{"formula": "ZrPd3", "sg": "Pm-3m", "xc": "revTPSS", "density of states within about 0.2 eV of the Fermi level [states/eV per atom]": 0.436, "mean Fermi velocity [10⁵ m/s]": 2.509}
{"formula": "tetragonal AgLuO", "sg": "P4/nmm, tetragonal", "xc": "DFT-r2SCAN", "formation energy [eV/atom]": -2.16}